Simulation summary

compound  symmetry  method  result
Hg2Zn3(CN)4Cl2  Cm  DFT (r2SCAN)  ion-clamped dielectric constant 2.78
rubidium bismuth titanium oxide RbBiTi2O6  No. 146  DFT (PBEsol)  total magnetic moment per atom 0.00 μB per atom